formula & space group & case & method & result \\
\hline
GaAl4BP6 & P3m1 & on the lattice of GaAl4BAs6 & HSEsol & calculated smallest direct gap 1.411 eV \\
ordered PtSn$_{0.5}$Si$_{0.5}$ & P2$_1$/m & same cell size and shape as Pt$_2$GaSi & r2SCAN-L & calculated band gap 0.0 eV \\
LiFeBr2I2 & C2 & +1.5% biaxial strain in the (001) plane & HSEsol & hole mass (harmonic mean over directions) 3.411 m_e; largest spin moment on one atom 3.953 μB \\
Mo3GaC2 & P63/mmc & - & HSE03 & calculated band gap 0.0 eV \\